{"compound": "trigonal Mo2CrRuN4", "space_group": "#164", "system": "(10-10) face, 9.7 Å thick layer", "method": "DFT-PBEsol", "remark": "doubtful: the reference from which the result counts may be unsound", "surface energy [J/m²]": 1.9}
{"compound": "orthorhombic TiMo", "space_group": "#59", "system": "(010) face, 8.9 Å thick layer", "method": "BLYP", "DOS within ~0.2 eV of E_F [states/eV per atom]": 1.186}
{"compound": "orthorhombic Ca2Pt7GaP3", "space_group": "#22", "system": "Se substituting for P (SeP) (4-fold site), 1 out of 12", "method": "r²SCAN+SOC", "DOS within ~0.4 eV of E_F [states/eV per atom]": 0.299}
{"compound": "cubic IrPt7", "space_group": "#225", "system": "neutral Ir antisite on the Pt site (IrPt) (next to 2 Ir and 10 Pt), supercell of 32 atoms, under platinum-rich conditions", "method": "DFT-HSE06", "remark": "doubtful: it includes the strain energy of another functional's geometry", "formation energy E_f [eV]": -0.3}
{"compound": "orthorhombic V2AuS4", "space_group": "#44", "method": "r²SCAN-L", "DOS within ~0.2 eV of E_F [states/eV per atom]": 0.741}
{"compound": "orthorhombic Ta2Pd", "space_group": "#69", "system": "(010) face, 12.8 Å thick layer", "method": "DFT-PBEsol", "WF [eV]": 4.4}
{"compound": "MnCoGa", "space_group": "I4mm", "system": "(110) surface, 6.3 Å film", "method": "DFT-r2SCAN", "magnetic moment per atom [μB/atom]": 1.7}
{"compound": "monoclinic WMoSiGe3", "space_group": "#8", "method": "DFT-HSE06", "DOS within ~0.4 eV of E_F [states/eV per atom]": 0.109}